{"formula": "HfO₂, tetragonal, S.G. P42/nmc, cation sites 6.25% Al and 6.25% Nb", "case": "epitaxial constraint: polar phase (001), biaxial strain +2%, orientation of lowest energy for this phase, 1 SQS, Hf₂₈Al₂Nb₂O₆₄", "xc": "r2SCAN meta-GGA", "remark": "not checked against measurements; the tetragonal cell is distorted, and is tetragonal only on average", "mean high-frequency relative permittivity": 4.59}
{"formula": "splitting of the Zr–N bond of Zr(OH)₃-NHZr(OH)₃ (a molecular model of the oxidised surface of zirconium nitride) on reaction with HF in water", "case": "plus 3 explicit H2O, etchant conc. 1 M, route beginning with attachment of the incoming group to the metal", "xc": "B3LYP-D4/C-PCM", "remark": "this method missed its lab check; rough, as its top isn't a saddle; the metal has fewer neighbors than in many solids, so may react far more easily than its film; the metal may hold too few waters; ωB97M-V's barriers on metals are below measured ones; forms with a further bridge, which can be much lower, were left out", "Gibbs free energy rise ΔG (25 °C, between the two barrier-defining points of ωB97M-V) [kJ/mol]": 46.5}
{"formula": "Cl-terminated Si(100)-(2×1), one Cl per dimer atom", "case": "etch step (*Si)2(*SiCl)SiCl + Cl2(g) → (*Si)(*SiCl)SiCl2 + *SiCl (Cl2 breaking the Si-Si back bond), surface area of 1.18 nm² per cell", "xc": "ωB97M-V//r2SCAN+rVV10", "remark": "not checked against measurements", "adsorption energy E_ads prior to reaction, with negative values for exothermic adsorption [eV]": -0.15, "reaction energy ΔEr from the isolated reactants to the product [eV]": -1.74}
{"formula": "CH₃C(CH₂)CH₃ ligand detachment from Rh(CH₃C(CH₂)CH₃)Cl₂* to give RhCl₂* and CH₃C(CH₂)CH₃* on the Al/Rh termination of RhAl(110)", "xc": "harmonic transition-state theory on RPBE//rev-vdW-DF2", "remark": "no saddle, as the path falls straight to the products", "decadic logarithm of the forward rate coefficient in s⁻¹ at 200 °C": 11.2, "decadic logarithm of the forward rate coefficient in s⁻¹ at 300 °C": 11.5, "decadic logarithm of the forward rate coefficient in s⁻¹ at 400 °C": 11.8, "log10 of the reverse reaction rate per site in s⁻¹ at unit coverages and 300 °C": 10.4}
{"formula": "transition state for gas-phase oxidative addition of NH₃ to Mo(C₆H₆)(CO)₂ to give MoH(C₆H₆)(NH₂)(CO)₂", "case": "singlet pathway", "xc": "ωB97X-D3(BJ)", "interatomic distance R(N-H) of the cleaving bond [Å]": 1.66, "MBO of the breaking N–H bond": 0.27, "bond-forming Mo···N distance [Å]": 2.18, "BO_Mayer(Mo–N) of the forming bond": 0.70, "bond-forming Mo···H distance [Å]": 1.69, "BO_Mayer(Mo–H) of the forming bond": 0.51}
{"formula": "CoSi", "sg": "P213", "case": "free-standing 1.27 nm thick (111) film, 20 atomic layers, unlike faces with the top one Co-terminated and cut 0.71 Å above the next Si layer", "xc": "r2SCAN meta-GGA", "remark": "magnetic here, unlike the bulk, perhaps spuriously; functionals differ widely on its moments", "Fermi-level DOS per atom [states/(eV atom)]": 0.149}
{"formula": "amorphous In-Ga-Zn oxide (In:Ga:Zn = 4:2:3)", "case": "Ga atom (bonded to 5 O; 3.96 Å from the defect) at an O vacancy holding two H (charge 0; as two H on metals; the missing O was bonded to 3 In; nearest metals In at 2.0 Å, In at 2.2 Å, In at 2.3 Å, Ga at 3.0 Å and Zn at 3.1 Å)", "xc": "HSE06 on r2SCAN geometries", "remark": "such values missed their lab check; a learned potential made the glass", "⁷¹Ga quadrupolar coupling constant C_Q [MHz]": 12.4}
{"formula": "bare α-Al2O3(0001)", "case": "C atom (bonded to H, C and S; C-C 1.36 Å, C-S 1.71 Å) of intact adsorbed thiophene, coverage 0.73 per nm²", "xc": "r2SCAN ΔSCF on r2SCAN+rVV10 geometries", "remark": "not checked against measurements", "core-level C 1s binding-energy shift (relative to C bonded to H, C and S in gaseous thiophene) [eV]": 0.05, "initial-state part of the C 1s shift (relative to C bonded to H, C and S in gaseous thiophene) [eV]": 0.97, "final-state (screening) part of the C 1s shift (relative to C bonded to H, C and S in gaseous thiophene) [eV]": -0.92}
{"formula": "the aqueous half-reaction [FeF4(H2O)2]⁻ + e⁻ ⇌ [FeF4]²⁻ + 2 H2O", "xc": "ωB97M-V/C-PCM//B3LYP-D4 with no outer waters and a literature proton hydration energy", "remark": "the same calculation in ωB97M-V/SMD missed its lab check", "standard-state reduction potential referenced to SHE [V]": -0.28}
{"formula": "Sn–O bond cleavage in Sn(OH)₃-OSn(OH)₃ (a cluster model of SnO₂) by HF in aqueous solution", "case": "plus 3 explicit H2O, etchant conc. 1 M, route beginning with attachment of the incoming group to the metal", "xc": "PBE0-D3(BJ)/SMD//B3LYP-D4", "remark": "this method missed its lab check; the metal has fewer neighbors than in many solids, so may react far more easily than its film; the metal may hold too few waters; ωB97M-V's barriers on metals are below measured ones; forms with a further bridge, which can be much lower, were left out", "largest free energy barrier at 25 °C measured from the reactants or any preceding minimum [kJ/mol]": 43.9, "log10 of the per-bond transition state theory rate in s⁻¹ at 25 °C in 1 M etchant": 5.1}
{"formula": "methylated a-SiO₂ representing SiOCH, with surface densities of 2.8 nm⁻² for Si-CH₃ and 1.4 nm⁻² for OH", "case": "reaction O-H* + Ge2H6 → O-GeH3* + GeH4, A = 1.45 nm², P = 10 Pa", "xc": "transition-state theory on rev-vdW-DF2//r2SCAN+rVV10", "remark": "this method missed its lab check on sticking probabilities; one patch of a glass that a learned potential made; the slab may have a lower form; with estimated vibrations", "log10(k/s⁻¹) from the adsorbed state at 250 °C": -6.2}
{"formula": "D022 Al₃Hf", "case": "r2SCAN-relaxed structure", "xc": "LAK + Boltzmann transport with a constant mean free path", "remark": "not checked against measurements", "relative resistivity change in a transverse magnetic field (orbital effect, averaged over three axes, B times mean free path of 100 T nm) [%]": 0.60, "relative resistivity change in a transverse magnetic field (orbital effect, averaged over three axes, B times mean free path of 1000 T nm) [%]": 24, "orbital Δρ/ρ (B ∥ I, three-axis average, Bℓ = 100 T nm) [%]": 0.26, "orbital Δρ/ρ (B ∥ I, three-axis average, Bℓ = 1000 T nm) [%]": 9.1}
{"formula": "Rh", "sg": "#225", "case": "freestanding (111) thin film (t = 0.66 nm), thickness 3 ML, temperature 300 K, current direction [12̄1]", "xc": "PBEsol on rescaled r2SCAN geometries", "remark": "not checked against measurements", "ballistic conductance normalised to width [G₀/nm]": 17.4, "ballistic conductance per unit area [×10¹⁵ S/m²]": 2.06, "conductance per unit cross section relative to bulk in the ballistic limit": 0.887, "conductivity normalised by its bulk value at the same constant τ": 0.682}
{"formula": "the reaction CH3NCH2* → CH3NCH* + H* on Mo/N-terminated β-Mo2N(001)", "xc": "harmonic transition-state theory on r2SCAN+rVV10//rev-vdW-DF2", "remark": "the same calculation in rev-vdW-DF2 missed its lab check on barriers", "decadic logarithm of the forward rate coefficient in s⁻¹ at 200 °C": 9.8, "decadic logarithm of the forward rate coefficient in s⁻¹ at 300 °C": 10.4, "decadic logarithm of the forward rate coefficient in s⁻¹ at 400 °C": 10.8, "log10 of the reverse reaction rate per site in s⁻¹ at unit coverages and 300 °C": 8.7, "log10 γ at 300 °C, γ = reaction probability per gas-surface collision": 0.0}
{"formula": "wurtzite AlN", "sg": "P63mc", "case": "P on Al's site, charge -1, spin 1/2, about Cs symmetry, nucleus: N with 1 P at 1.77 Å and 3 Al at 1.88 to 1.95 Å, 1.77 Å from the atom with the most spin, mean of 2 alike", "xc": "DD-PBE0 on HSE06 geometries", "remark": "this charge is never the stable one", "a_iso(¹⁴N) [MHz]": 1.63, "¹⁴N anisotropic hyperfine constant b (A∥ = a + 2b) [MHz]": 2.49, "e²Qq/h (¹⁴N) [MHz]": 1.90, "integrated spin magnetization in the atom's Voronoi volume [electrons]": 0.052}
{"formula": "non-crystalline In–Ga–Zn oxide with [In]:[Ga]:[Zn] = 3:1:2", "case": "In atom (neighbours O at 2.13, 2.13, 2.20, 2.24, 2.25 and 2.26 Å; nearest metal Zn at 2.92 Å; 3.12 Å from the defect) at interstitial H (charge 0; as H on metal; nearest metals In at 2.4 Å, Zn at 2.7 Å, Zn at 2.8 Å, Zn at 3.0 Å and In at 3.1 Å)", "xc": "LAK on r2SCAN geometries", "remark": "a learned potential made the glass; the structure isn't a minimum in HSE06; the isotropic part lacks core polarization; this form is never the stable one in HSE06", "isotropic hyperfine parameter a for In-115 [MHz]": -28.7, "smallest-magnitude eigenvalue of the In-115 hyperfine matrix [MHz]": -27.9, "principal hyperfine parameter Aii of ¹¹⁵In (second largest in magnitude) [MHz]": -28.4, "principal value of A(¹¹⁵In) with the largest magnitude [MHz]": -29.8}